Computed values

formula, space group, system, functional, remark, result
YRh4Si2(101) surface, "Pnma, no. 62", Si termination above Rh, DFT-r2SCAN, -, outward relaxation of surface Si atoms relative to the slab center -0.32 Å
VSe, P63/mmc, "(10-12) surface, ending in Se over 2 V", DFT-r2SCAN, -, outward relaxation of surface Se atoms relative to the slab center 0.03 Å
Y2MgSe4 spinel(111) surface, -, half a plane of Y termination above Mg, r2SCAN+rVV10, -, outward relaxation of surface Y atoms relative to the slab center -0.39 Å
Sr2CaSbN(110) surface, "P4/mmm, no. 123", half a plane of Sr termination above CaSbN, r2SCAN+rVV10, "The ionisation energy lies outside the usual range, so it may be wrong", outward relaxation of surface Sr atoms relative to the slab center -0.39 Å
silver tetrafluoroborate(210) surface, "Pnma, no. 62", "F termination above F, F and AgBF", DFT-r2SCAN, -, outward relaxation of surface F atoms relative to the slab center 0.18 Å
Sc5CP2(100) surface, "Pbam, no. 55", Sc termination above Sc and P, DFT-r2SCAN, -, outward relaxation of surface Sc atoms relative to the slab center -0.07 Å
Ba2CoGe2O7, P-421m, "(100) surface, ending in O over Ba", r2SCAN+U, -, outward relaxation of surface O atoms relative to the slab center -0.16 Å
Ge2AsTe4(100) surface, "C2/m, no. 12", half a plane of As termination above 2 Te, r2SCAN+rVV10, -, outward relaxation of surface As atoms relative to the slab center -0.37 Å
baylissite (K2Mg(CO3)2·4H2O), -, "(10-2) surface plane, H termination above K", r2SCAN+rVV10, -, outward relaxation of surface H atoms relative to the slab center -0.26 Å
BaCu2Sb2(001) surface, "I4/mmm, no. 139", half a plane of Ba termination above Sb, DFT-r2SCAN, -, outward relaxation of surface Ba atoms relative to the slab center -0.43 Å
SrGeTeO6, P312, "(0001) surface, ending in half a plane of Sr over 3 O", DFT-r2SCAN, -, outward relaxation of surface Sr atoms relative to the slab center -0.45 Å
Eu2Cu(SO4)2(TeO3)2(011) surface, "P-1, no. 2", "half a plane of O termination above O, half a plane of S, O, half a plane of O and Eu", DFT-r2SCAN, -, outward relaxation of surface O atoms relative to the slab center -0.11 Å
Ge2SbS3(10-1) surface, "P21/m, no. 11", S termination above 2 S, r2SCAN+rVV10, -, outward relaxation of surface S atoms relative to the slab center -0.24 Å
lacunar spinel AlV4S8(110) surface, "F-43m, no. 216", S termination above S and V, DFT-r2SCAN, -, outward relaxation of surface S atoms relative to the slab center 0.10 Å
selenium dioxide(001) surface, "P212121, no. 19", O termination above Se, r2SCAN+rVV10, -, outward relaxation of surface O atoms relative to the slab center 0.06 Å
Ca3HfZr2N6(512) surface, "C2/m, no. 12", CaZrN2 (out of Ca3HfZr2N6) termination above Ca2HfZrN4 (out of Ca3HfZr2N6) and Ca3HfZr2N6, DFT-r2SCAN, -, outward relaxation of surface N atoms relative to the slab center -0.20 Å; outward relaxation of surface Zr atoms relative to the slab center -0.31 Å; outward relaxation of surface Ca atoms relative to the slab center -0.03 Å
Ca4GeN4(001) surface, "P21/c, no. 14", Ca termination above N, DFT-r2SCAN, -, outward relaxation of surface Ca atoms relative to the slab center -0.21 Å
Ba3Zr2S7, I4/mmm, "(001) surface, ending in S over Ba", r2SCAN+rVV10, -, outward relaxation of surface S atoms relative to the slab center 0.01 Å
Fe3Co4Ge2, P-3m1, "(01-13) surface, ending in Fe3Co4Ge2 over Fe3Co4Ge2", DFT-r2SCAN, -, outward relaxation of surface Co atoms relative to the slab center -0.09 Å; outward relaxation of surface Fe atoms relative to the slab center -0.03 Å; outward relaxation of surface Ge atoms relative to the slab center 0.15 Å
Ba2Cd(HPO4)2(H2PO4)2(011) surface, "P21/c, no. 14", BaHO2 termination above HO, DFT-r2SCAN, -, outward relaxation of surface O atoms relative to the slab center -0.02 Å; outward relaxation of surface H atoms relative to the slab center -0.98 Å; outward relaxation of surface Ba atoms relative to the slab center -0.29 Å
lead sulfide(100) surface, "Pnma, no. 62", S termination above Pb, r2SCAN+rVV10, -, outward relaxation of surface S atoms relative to the slab center -0.19 Å
Ni2FeO4, Fd-3m, "(111) surface, ending in half a plane of Ni over Fe", DFT-r2SCAN, -, outward relaxation of surface Ni atoms relative to the slab center -0.06 Å
ZnAu2F8(011) surface, "P21/c, no. 14", "F termination above F, Au, F and F", DFT-r2SCAN, -, outward relaxation of surface F atoms relative to the slab center -0.25 Å
cadmium sulfide(10-10) surface, "P63mc, no. 186", CdS termination above Cd2S2, r2SCAN+rVV10, -, outward relaxation of surface Cd atoms relative to the slab center -0.65 Å; outward relaxation of surface S atoms relative to the slab center 0.19 Å
CaAs2O6(0001) surface, "P-31m, no. 162", half a plane of Ca termination above 3 O, DFT-r2SCAN, -, outward relaxation of surface Ca atoms relative to the slab center -0.45 Å
hafnium silicon telluride(001) surface, "P4/nmm, no. 129", Te termination above Hf, r2SCAN+rVV10, -, outward relaxation of surface Te atoms relative to the slab center 0.00 Å
MnAl12, Im-3, "(100) surface, ending in 4 Al over MnAl4", DFT-r2SCAN, -, outward relaxation of surface Al atoms relative to the slab center -0.16 Å
C2H3KS3(100) surface, "P21/c, no. 14", "H termination above 2 H, C and 2 S", r2SCAN+rVV10, -, outward relaxation of surface H atoms relative to the slab center -0.02 Å
Ta2O3(SeO4)2(0001) surface, "R-3m, no. 166", O termination above Se, r2SCAN+rVV10, -, outward relaxation of surface O atoms relative to the slab center 0.01 Å
ordered CdSe0.5S0.5(102) surface, "I-42d, no. 122", Cd2SeS termination above Cd2SeS, r2SCAN+rVV10, -, outward relaxation of surface Cd atoms relative to the slab center -0.49 Å; outward relaxation of surface Se atoms relative to the slab center 0.24 Å; outward relaxation of surface S atoms relative to the slab center 0.13 Å
CsAuTe, Pmma, "(012) surface, ending in Te over Cs", r2SCAN+rVV10, -, outward relaxation of surface Te atoms relative to the slab center -0.10 Å
Mg2GaSbN4(110) surface, "Pmn21, no. 31", GaN termination above MgN, DFT-r2SCAN, -, outward relaxation of surface N atoms relative to the slab center 0.02 Å; outward relaxation of surface Ga atoms relative to the slab center -0.33 Å